Computed values

B3LYP-D4/C-PCM predicts that the cleavage of the Si–N bond by aqueous HF$_2$⁻ in the SiF$_3$-NHCH$_3$ cluster model of SiCN (3 further explicit waters, etchant at 1 mol/L, associative path) (remark: this method missed its lab check; ωB97M-V's Si-N barriers are far below those from measured etch rates) has a ΔG(lower → upper point) at T = 25 °C using the barrier-determining pair from ωB97M-V of 68.1 kJ mol⁻¹.

harmonic transition-state theory on r²SCAN+rVV10//rev-vdW-DF2 gives the reaction cyclo[CH2CH2CH2CH2CH]* → cyclo[CH2CH2CH2CHCH]* + H* on Rh(100) (remark: the same calculation in rev-vdW-DF2 missed its lab check on barriers) a log10(k$_f$/s⁻¹) at 200 °C of 11.7, a log10(k$_f$/s⁻¹) at 300 °C of 11.8, a log10(k$_f$/s⁻¹) at 400 °C of 11.9 and a log10 of the reverse reaction rate per site in s⁻¹ at unit coverages and 300 °C of 5.3.

G0W0@ωB97X-D3(BJ)//ωB97X-D3(BJ) predicts that gaseous Mo(C4H6) (name: (butadiene)molybdenum) (remark: not checked against measurements; a ground state's spin is unsure) has a BE of occupied level 7 (levels counted from the highest, degeneracies grouped) of 10.7 eV, a BE of occupied level 8 (levels counted from the highest, degeneracies grouped) of 12.3 eV, a BE of occupied level 9 (levels counted from the highest, degeneracies grouped) of 12.7 eV, a BE of occupied level 10 (levels counted from the highest, degeneracies grouped) of 13.4 eV, a BE of occupied level 11 (levels counted from the highest, degeneracies grouped) of 14.2 eV and a BE of occupied level 12 (levels counted from the highest, degeneracies grouped) of 16.0 eV.

r²SCAN gives a Zn–vacancy defect pair (Zn$_\text{Ga}$–Va$_\text{As}$) in CuAu-I ordered In$_{0.5}$Ga$_{0.5}$As (In and Ga in alternate (001) planes (the real alloy is mostly random), charge 0) (remark: the vacancy's electrons may be shared out unevenly) an avg. Bader charge (2 As sites, 2.9 Å from defect center) of -0.72 e, an avg. Bader charge (2 In sites, 3.0 Å from defect center) of 0.50 e, a q$_{Bader}$(As) for one atom 3.1 Å from the defect center of -0.72 e, a q$_{Bader}$(Ga) for one atom 3.9 Å from the defect center of 0.60 e, an avg. Bader charge (2 As sites, 4.2 Å from defect center) of -0.67 e and an avg. Bader charge (2 Ga sites, 4.2 Å from defect center) of 0.68 e.

r²SCAN predicts that C replacing O (C$_\text{O}$) in monoclinic ZrO$_2$ in P2$_1$/c, no. 14 (on the O site with 3 Zr neighbours at a mean 2.09 Å, net spin 1 μB at charge +3 and 2 μB at charge +2) (remark: it has rearranged away from the named sites; one charge is never the lowest (negative U); the spin is unsure; such energies were too low in their lab check) has a vertical photoionization energy for electron emission from charge state +2 of 3.78 eV.

transition-state theory on r²SCAN+rVV10 predicts that Pt adatom on clean wz-ZnO(10$\bar{1}$0), single-adatom limit (remark: this method missed its lab check on barriers; the adatom is metastable, as it's lower once it enters or rearranges the surface) has a Γ$_{hop}$ per path in the easiest direction at 25 °C of 1100 s⁻¹, a Γ$_{hop}$ per path in the easiest direction at 100 °C of 69000 s⁻¹, a Γ$_{hop}$ per path in the easiest direction at 250 °C of 7.6e+06 s⁻¹ and a Γ$_{hop}$ per path in the easiest direction at 400 °C of 1e+08 s⁻¹.

LC-ωPBE-D3(BJ)/SMD//B3LYP-D4 gives the aqueous oxidation of the Si-Si bond of Si(OH)3-SiH2PH2 (a cluster model of phosphorus-doped silicon) by peracetic acid (3 further explicit waters, etchant at 1 mol/L, multistep oxidation) (remark: this method missed its lab check) a Gibbs free energy of association of the separated reactants into the reactant complex at 25 °C of 16.2 kJ mol⁻¹, a Gibbs free energy difference ΔG at 25 °C of transition state 1 (Si-O formation accompanied by H transfer) with respect to the sum of the isolated reactants of 76.6 kJ mol⁻¹, a Gibbs free energy of the first intermediate (adduct) relative to the separated reactants at 25 °C of 68.1 kJ mol⁻¹, a Gibbs energy ΔG of the 2nd intermediate (addition complex) relative to the infinitely separated reactants at 25 °C of 49.3 kJ mol⁻¹, a third-transition-state Gibbs energy measured from the separated reactants, for formation of the Si-O bond, breaking of the Si-Si and O-O bonds and transfer of H, 25 °C of 89.3 kJ mol⁻¹ and a product-complex free energy at 25 °C, referenced to the free reactants of -527.9 kJ mol⁻¹.

r²SCAN-D4/SMD//B3LYP-D4 gives the aqueous PAA + HF oxidation of the Si–Ge bond of SiH(GeH$_3$)(OH)–GeH$_3$, a SiGe cluster model (3 further explicit waters, etchant at 1 mol/L, its parts already together, multistep oxidation) (remark: this method missed its lab check; ωB97M-V's barriers for Ge and SiGe are far above those from measured etch rates) a ΔG‡ at 25 °C (maximum rise in G from the reactants or any prior minimum) of 60.6 kJ mol⁻¹ and a log10 of the pseudo-first-order Eyring rate constant per bond in s⁻¹ at 25 °C and 1 mol/L preassociated etchant of 2.2.

rev-vdW-DF2//r²SCAN+rVV10 gives the reaction Cl* + SiH3* → SiH3Cl (ligand's removal by a reducing agent's fragment; following SiH3Cl → SiH3* + Cl*; the grafted Si is bonded to one Al of the surface) on bare Al(111) surface (1.10 nm² cell) (remark: not checked against measurements; its electronic state is in doubt) a reaction energy with products still adsorbed of 0.48 eV and a desorption energy of the gaseous product of 0.27 eV.

HSE06 predicts that interstitial-type N defect near the boundary of a SiO$_2$ layer on Si$_3$N$_4$ (3.1 Å into the amorphous Si3N4 from interface 1, bonded to 1 N + 2 Si at charge +1, bonded to 3 Si at charge -3) (remark: one site in one model; this method missed its lab check; includes rebonding) has an E − E$_V$ of amorphous Si$_3$N$_4$ for the vertical 0 → -1 transition of 3.72 eV, a Franck-Condon shift in the final state of the 0 → -1 charge transition of 2.15 eV, an E − E$_V$ of amorphous Si$_3$N$_4$ for the vertical -1 → 0 transition of 0.21 eV, a Franck-Condon shift in the final state of the -1 → 0 charge transition of 1.36 eV and a configuration coordinate displacement ΔQ for the 0/-1 transition of 9.9 amu^½ Å.

HSE06 predicts that a F–La defect pair (F$_\text{O}$–La$_\text{Zr}$) in ZrSiO$_4$ in I4$_1$/amd, no. 141 (charge +1, spin 1/2, about C1 symmetry, nucleus: O with 1 Si at 1.60 Å, 1 Zr at 2.14 Å and 1 La at 2.45 Å, 2.43 Å from the atom with the most spin) (remark: the defect's images may have set the spin's place) has an isotropic ¹⁷O HFCC of -4.89 MHz, a uniaxial hyperfine constant b of the oxygen-17 nucleus (A∥ = a + 2b) of -14.3 MHz, a nuclear quadrupole coupling constant of ¹⁷O of 3.42 MHz, an asymmetry parameter of the electric-field-gradient (EFG) tensor of 0.64, a N↑ − N↓ in the atom's Voronoi cell of 0.078 electrons and a N$_s$↑ − N$_s$↓ in the atom's PAW sphere of 0.001 electrons.

r²SCAN molecular dynamics predicts that one impact of a neutral 25 eV Ar atom on partially F-substituted H–Si(111), one H per top Si atom before 7.8 H→F exchanges per nm² (incident along the normal, aimed at a point 0.1 Å from the highest Si atom, on a line that passes 0.10 Å from F 1.6 Å above the top and 0.10 Å from Si at the top, slab at 0 K, depths below the host's highest atom, negative above it) (remark: one trajectory, not a mean) has a distance of the incident particle from the nearest target atom 91.9 fs into the simulation of 3.12 Å, a distance of the incident particle from the nearest target atom 132.7 fs into the simulation of 2.83 Å, a distance of the incident particle from the nearest target atom 174.7 fs into the simulation of 2.78 Å, a distance of the incident particle from the nearest target atom 216.7 fs into the simulation of 3.00 Å, a distance of the incident particle from the nearest target atom 258.7 fs into the simulation of 3.24 Å and a distance of the incident particle from the nearest target atom 300.7 fs into the simulation of 3.63 Å.

transition-state theory on RPBE with PBEsol's prefactor gives a single Pt adatom at a square-microfacet (A-type) step on the Zr(0001) surface (remark: the same calculation in r2SCAN+rVV10 missed its lab check on barriers; the program warned about an electronic state; the slab's magnetism may be an artefact; the prefactor is assumed, and may be tenfold off) an exchange rate per path for step descent at 25 °C of 7200 s⁻¹, an exchange rate per path for step descent at 100 °C of 370000 s⁻¹, an exchange rate per path for step descent at 250 °C of 3.2e+07 s⁻¹ and an exchange rate per path for step descent at 400 °C of 3.8e+08 s⁻¹.

GGA-PBEsol gives Zn_5/(2×1)-O/Mo(110) (θ_O = 0.5 ML, O at 3-fold hollow sites) (unreacted with the surface) (remark: the same calculation in r2SCAN+rVV10 missed its lab check; a larger cell may hold a lower, longer shape; the flat form isn't level) an energy difference between heaped or upright and flat-lying structures (former minus latter) of 0.30 eV.

PW6B95-D3(BJ)//ωB97X-D3(BJ) gives Pt(CH$_2$CHCH$_2$)$_2$ + SiH$_3$N(CH$_3$)$_2$ → Pt(CH$_2$CHCH$_2$)(N(CH$_3$)$_2$) + SiH$_3$CH$_2$CHCH$_2$ (ligand exchange, gas phase) (remark: not checked against measurements) a TS enthalpy at 298 K relative to separated reactants (singlet pathway, step 1 of 2) of 92.5 kJ mol⁻¹.

RPBE ΔSCF on r²SCAN+rVV10 geometries predicts that a C atom (in C6H14NSi; bonded to H, N and 2 C; one of 2 alike) of reacted SiH3(NiPr2) (split into C6H14NSi (on Pt) and 3 × H (on Pt)) on pristine Pt(111) (coverage 0.94 per nm²) (remark: its lab check passed, but had no case like this; other products may be lower; a charge-transfer final state, so the main line may lie higher) has an E$_B$(C 1s) (E$_F$ = 0, calibrated to one experimental line) of 285.69 eV.

r²SCAN+rVV10 gives the reaction C-C + HBr → C-Br + H-C of one molecule with one C-C bond in amorphous carbon hydrogenated to 36 at.% H (model composition C$_{96}$H$_{54}$) (at one 1.58 Å bond picked for a low transition state, with the attacked C bonded to 4 C, and the leaving C to 1 H and 2 C at angles of 110° and 125° to the bond, with the molecule beside it, before it reacts) (remark: the glass is a bond-switching model; the molecule is no longer intact at the start) an atoms-in-molecules (AIM) charge on the C undergoing attack of -0.01 e, a Bader charge q(C) of the leaving atom of -0.07 e, a partial charge (Bader) on the molecule's Br of -0.75 e and a net Bader charge on the transferring H of 0.14 e.

HSE06 ΔSCF on r²SCAN geometries gives an In atom (with a share of the trapped electrons; neighbours O at 2.17, 2.31 and 2.47 Å; nearest metal Ga at 2.87 Å; 1.45 Å from the defect) at an O vacancy with one H 2.0 Å away (charge -1; as H on metal; the missing O was bonded to 1 In and 2 Ga; the metals nearest to the vacant site are In at 1.5 Å, Ga at 2.0 Å, Ga at 2.6 Å, Zn at 3.3 Å and Ga at 3.4 Å) in a-InGaZnO (In:Ga:Zn = 2:3:1) (remark: not checked against measurements; a learned potential made the glass; it may ionize in a larger cell; metals trap two of the electrons, and in HSE06 such forms are almost never as stable as charge +1; without the cell's charged background, about 0.2 eV higher per unit of positive charge) an E$_B$(In 3d) − ⟨E$_B$(In 3d, defect-free film)⟩ of -0.80 eV.

ωB97M-V/SMD//B3LYP-D4 predicts that Ge–Si bond oxidation by peracetic acid in water (Ge(GeH$_3$)(SiH$_3$)(OH)–SiH$_3$ cluster model of SiGe) (3 further explicit waters, etchant at 1 mol/L, multistep oxidation) (remark: this method missed its lab check; the vibrations don't confirm a saddle) has a ΔG$_{TS1}$ relative to the sum of the isolated reactants (Si–O bond making, T = 25 °C) of 73.9 kJ mol⁻¹.

RPBE ΔSCF on r²SCAN+rVV10 geometries predicts that a Cl atom (bonded to Hf, and to Ru of the surface; one of 2 alike) of intact adsorbed HfCp2Cl2 on pristine Ru(0001) (coverage 0.99 per nm²) (remark: not checked against measurements; partly dissociated, with a bond stretched by over 18%) has a core-level Cl 2p3/2 binding-energy shift (relative to Cl bonded to Hf in gaseous HfCp2Cl2, after adding the adsorbate-free surface's work function) of -0.48 eV.

r²SCAN ΔSCF on r²SCAN+rVV10 geometries predicts that a surface Hf atom (bonded to 6 O, and to N of the adsorbate; 1.0 Å below the adsorbate-free surface's top heavy atom) beside reacted ZrCp(NMe2)3 (turned into C11H24N3Zr (with H from the slab, on Hf and O)) on (001)-oriented monoclinic HfO$_2$ after surface hydroxylation (7.6 × 10¹⁴ OH/cm² in bridging sites) (coverage 0.95 per nm²) (remark: its lab check passed, but had no case like this; other products may be lower; less sure for a transition metal in a compound) has an E$_B$(Hf 4f7/2) − E$_B$(substrate Hf 4f7/2) of 0.14 eV, an initial-state component of the Hf 4f7/2 binding energy shift with respect to the substrate line of 0.12 eV and a final-state (screening) contribution to the Hf 4f7/2 binding energy shift from the substrate line of 0.02 eV.

HSE06 on r²SCAN+rVV10 geometries predicts that hafnium sulfide (HfS$_2$) in P$\bar{3}$m1, no. 164 (1T polytype, in tension along [2-1-10], other stresses relaxed) (remark: the same calculation in r2SCAN+rVV10 missed its lab check; in r2SCAN+rVV10 an instability sets in before the peak) has an ideal tensile strength, estimated at r2SCAN+rVV10's peak strain of 24.2 GPa.

B3LYP-D4/C-PCM with no outer waters predicts that Bi(C$_5$H$_7$O$_2$)(OH)(H$_2$O)$_2$⁺ (aq) (roughly square pyramidal, singlet, ligand bound by 2 carbonyl O; ligand, in any protonation state: acetylacetonate) has a highest normal-mode frequency (harmonic) of 3821 cm^-1.

HSE06 predicts that an added O atom (bonded to 1 O at 1.44 Å, 1 Si at 1.74 Å and 1 Hf at 2.18 Å; 0.3 Å into the amorphous HfO2 from the interface) at interstitial O (charge 0; 0.3 Å into the amorphous HfO2 from the interface) in a stack of a-HfO$_2$ on a-SiO$_2$ (remark: one small model of the interface; a lower structure may be missing) has an IAO partial charge on O in the ground state of -0.44 e.

harmonic transition-state theory on rev-vdW-DF2 predicts that the reaction Al(C2H5)3* → Al(C2H5)2* + C2H5* on Al/Ir-terminated IrAl(110) precovered with 6.8 Cl per nm² (1.02 nm² cell) (remark: this method missed its lab check on clean surfaces' barriers; an adsorbed state may be short-lived; it may split as it lands; the saddle is mainly another motion than the bond's breaking; may be too fast, as any rise to the separated fragments isn't counted) has a log10(k$_f$/s⁻¹) at 200 °C of 8.8, a log10(k$_f$/s⁻¹) at 300 °C of 9.4 and a log10(k$_f$/s⁻¹) at 400 °C of 9.9.

r²SCAN on r²SCAN+rVV10 geometries gives a C atom (in CO; bonded to O, and to 4 Cu of the surface) of the adsorbed product of the step CoCp(CO)2 → Co(C5H5)(CO)* + CO* on pristine Cu(100) (coverage 0.99 per nm²) (remark: the product may have lower forms) a Bader charge on C in the ground state of 0.65 e, a final-state partial charge on C from Bader analysis, including the charge of the core hole of -0.05 e and a number of electrons gained by the adsorbate on core-hole formation from Bader analysis, which overestimates the charge transfer of 1.18.

HISS gives an As–H defect pair (As$_\text{Si}$–H$_\text{i}$) in 4H-SiC in P6$_3$mc, no. 186 (on the hexagonal site of Si, net spin 0 μB at charge +2 and 1 μB at charge +1, in a metastable form at charge +1) (remark: one charge is never the lowest (negative U); the pair isn't bound at some charges; from an extrapolated curve; such values missed their lab check) a reorganisation energy λ for q = +1, starting at the q = +2 equilibrium geometry of 1.52 eV.

ωB97X-D3(BJ) predicts that the gas-phase silylation MoCp2Cl2 + SiH4 → Mo(SiH3)Cp2Cl + HCl has a length of the newly formed Mo–Si bond in the first product of 2.51 Å, a Mo–Si Mayer bond order in the first product (new bond) of 0.83, a partial atomic charge (Hirshfeld) on Mo in product 1 of 0.39 e, an interatomic distance R(H-Cl) of the newly created bond in the second product of 1.28 Å and a MBO(H–Cl) for the new bond in the second product of 0.99.

optB88-vdW//rev-vdW-DF2 gives adsorbed CHCHNH$_2$ on Ni–Si-terminated NiSi(010) (lattice constants ordered b < a < c) (remark: the same calculation in rev-vdW-DF2 missed its lab check) a formation energy w.r.t. CH$_4$(g) + NH$_3$(g) + H$_2$(g) of 1.47 eV.

HSE06 on r²SCAN geometries gives the nearest metal to an H on metal at an O vacancy holding one H (charge +1) in amorphous oxide of In and Ga in the atomic ratio 3:1 (remark: such values missed their lab check; a learned potential made the glass; some sites aren't minima in HSE06; some sites include a lasting rearrangement of the glass) a mean abs(C_Q) of ⁷¹Ga for 10 sites with Ga as that atom of 16.3 MHz, a minimum magnitude of C_Q(⁷¹Ga) over 10 such Ga sites of 8.2 MHz, a ⁷¹Ga nuclear quadrupole coupling constant C_Q (largest absolute value, 10 sites with Ga in that position) of 22.5 MHz, a ⁷¹Ga NMR C_Q magnitude spread (1σ, 10 sites where that atom is Ga) of 4.4 MHz, a mean absolute value of the quadrupole coupling C_Q of ⁷¹Ga at the 7 sites bonded to 3 O atoms and 1 H atoms of 16.4 MHz and a mean absolute value of the quadrupole coupling C_Q of ⁷¹Ga at the 3 sites bonded to 4 O atoms and 1 H atoms of 16.1 MHz.

HSE06 predicts that Pd replacing Si (Pd$_\text{Si}$) in beta-Si$_3$N$_4$ (charge -3, spin 1/2, about C1 symmetry, nucleus: Pd with 4 N at 2.01 to 2.26 Å and 1 Si at 2.41 Å, part of the defect and with the most spin) (remark: transition-metal guests' couplings missed their lab check; the orbital term is left out, and may be large) has an isotropic ¹⁰⁵Pd hyperfine coupling a of -24.0 MHz and a ¹⁰⁵Pd axial hyperfine constant b (with A∥ = a + 2b) of 31.8 MHz.

LAK ΔSCF on r²SCAN geometries predicts that an In atom (neighbours O at 2.14, 2.25, 2.25, 2.41 and 2.57 Å; H at 1.75 Å; nearest metal Zn at 3.06 Å; 1.75 Å from the defect) at an O vacancy holding one H (charge -1; as H on metal; the missing O was bonded to 4 In; nearest metals In at 2.0 Å, In at 2.5 Å, In at 2.5 Å, Ga at 2.7 Å and In at 3.2 Å) in amorphous In-Ga-Zn oxide (In:Ga:Zn = 10:1:1) (remark: not checked against measurements; a learned potential made the glass; it may ionize in a larger cell; metals trap two of the electrons, and in HSE06 such forms are almost never as stable as charge +1; includes a lasting rearrangement of the glass; without the cell's charged background, about 0.2 eV higher per unit of positive charge) has an E$_B$(In 3d) − ⟨E$_B$(In 3d, defect-free film)⟩ of 0.13 eV.